Experiment gives unstrained AlN (P63mc) an electron mobility of 426 cm²/(V s). Experiment gives unstrained AlN (wurtzite, P63mc) a hole mobility of 14 cm²/(V s) (300 K, intrinsic). We ran PBEsol on HSE06 bands+SOC on AlN (+2% (0001) biaxial strain) and found that its orientation-averaged electron mobility at room temperature is 698.1 cm²/Vs, its μn (∥ strain plane, avg., 300 K) is 840.9 cm²/Vs, its 300 K electron mobility, perpendicular to the plane of strain is 412.4 cm²/Vs, its one-third of the trace of the hole mobility tensor at room temperature is 82.01 cm²/Vs, its μp (∥ strained plane, avg., 300 K) is 40.43 cm²/Vs and its hole mobility μh normal to the plane of strain at room temperature is 165.2 cm²/Vs.